Simulation summary

Task: estimate the DFT (PBE) result for rocksalt barium monosulfide(001) (Fm-3m) (12.9 Å film).
Answer: ionization potential (IP) 4.22 eV
Measurements on BaS (cubic, Fm-3m) find an ionisation energy of 4.9 eV (298 K, photoelectric threshold).

Task: estimate the DFT (PBEsol) result for a (0001) film of HfSn2 (about 13 Å thick, with Pb for the outermost Sn).
Answer: workfunction 4.01 eV

Q: What does r2SCAN+D3(BJ) give for Sn2SSe3 (Cm) (remark: doubtful)?
A: The hole effective mass (harmonic mean over directions) is 0.495 m_0.

Task: estimate the DFT-LDA result for a film with its surfaces parallel to the (0001) planes of silicon(IV) oxide (about 7 Å thick, with Se for the outermost O).
Answer: electron affinity χ 4.42 eV

Q: What does MACE-MPA-0 (machine-learned potential) give for La$_{2}$PtAuAl$_{6}$ intermetallic (Cm)?
A: The ΔH$_{f}$ is -0.77 eV atom⁻¹.

Task: estimate the DFT (PBE) result for neutral $\mathrm{Sb_{i}}$ in rocksalt lanthanum monoantimonide (Fm-3m) (32-atom cell) (remark: doubtful).
Answer: density of states N(E) averaged over approximately E$_{F}$ ± 0.4 eV 0.359 states/eV per atom

Task: estimate the DFT-LDA result for hcp yttrium(0001) (16.7 Å film).
Answer: density of states N(E) averaged over approximately E$_{F}$ ± 0.2 eV 2.101 states/eV per atom

Q: What does DFT (PBEsol) give for AsIn$_{4}$Sb$_{3}$ (P-43m)?
A: The volume per atom is 32.7 Å^3/atom.

Task: estimate the PBEsol+U result for CoO$_{2}$Pd delafossite (remark: doubtful).
Answer: density of states N(E) averaged over approximately E$_{F}$ ± 0.2 eV 0.147 states/eV per atom

Q: What does DFT (PBEsol) give for a (11-20)-oriented surface of BaSrO$_{2}$ (barium strontium oxide) (R-3m) (9.6 Å film)?
A: The theoretical band-gap energy is 1.51 eV.

Q: What does DFT (PBE) give for a two-dimensional crystal of titanous chloride?
A: The unit-cell edge length a is 6.135 Å and the separation of the outermost nuclei along the surface normal is 2.804 Å.

Task: estimate the SevenNet-0 (machine-learned potential) result for CoNiSi4 (C2/m).
Answer: volume per atom 13.1 Å^3/atom

Task: estimate the vdW-DF-C09 result for Ti$_{5}$S$_{8}$ (titanium sulfide) (C2/m).
Answer: density of states N(E) averaged over approximately E$_{F}$ ± 0.4 eV 0.519 states/eV per atom

Q: What does SevenNet-0+D3(BJ) (machine-learned potential) give for NaSbSeTe (Pmn2$_{1}$) (remark: doubtful; without LO-TO splitting)?
A: The highest phonon wavenumber at q = 0 (without LO–TO splitting) is 230 1/cm.

Q: What does r2SCAN+rVV10 give for BaSi2 (P4332)?
A: The theoretical band-gap energy is 0.15 eV.
As measured, BaSi2 (Pnma) has a band gap of 1.3 eV.

Task: estimate the r2SCAN+rVV10 result for CCaNa$_{4}$S (P-6m2).
Answer: density of states N(E) averaged over approximately E$_{F}$ ± 0.4 eV 0.106 states/eV per atom

Task: estimate the DFT (PBEsol) result for $\mathrm{Sb_{Se}}$ in defect chalcopyrite mercury selenogallate (1 in 20).
Answer: ΔE$_{sub}$ 1.76 eV

Task: estimate the vdW-DF-C09 result for CaO$_{12}$Sr$_{3}$W$_{2}$Zn$_{2}$ (P1).
Answer: energy relative to the composition-weighted average of Sr$_{2}$ZnWO$_{6}$ and Ca$_{2}$ZnWO$_{6}$ in their P21/c forms 9.100 meV per atom

Q: What does SevenNet-0 (machine-learned potential) give for a (10-11)-oriented surface of akimotoite (magnesium metasilicate) (R-3) (7.9 Å film)?
A: The surface energy per unit area is 1.58 J/m².

Task: estimate the DFT (PBEsol) result for $\mathrm{N_{O}}$ (site 4 of 4) in Mg$_{3}$ZnO$_{4}$ (magnesium zinc oxide) (Pmm2) (1 in 16).
Answer: ΔE$_{sub}$ 5.14 eV

Q: What does DFT (PBE) give for a neutral Ge interstitial in SnGe5 (P3m1) (24-atom cell, Ge-rich)?
A: The formation energy is 2.59 eV.

Task: estimate the DFT (PBEsol) result for Pb2Si4C3Ge3 (Cm).
Answer: mass density 6.490 g cm⁻³, average nearest-neighbor distance ⟨d$_{NN}$⟩ 2.131 Å, unit-cell edge length a 16.50 Å, lattice constant b 3.164 Å, cell length c 8.572 Å and lattice parameter β (conventional cell) 116.8 degrees

Q: What does MACE-MPA-0+D3(BJ) (machine-learned potential) give for $\mathrm{C_{N}}$ (next to 1 Al and 3 Ga) in GaAlN$_{2}$ (gallium aluminum nitride) (Pmn2$_{1}$) (1 in 16)?
A: The ΔE$_{sub}$ is 3.11 eV.

Q: What does DFT-LDA give for the (100) surface of HfO2 (P42/nmc) (7.1 Å film)?
A: The ionization potential (IP) is 6.11 eV.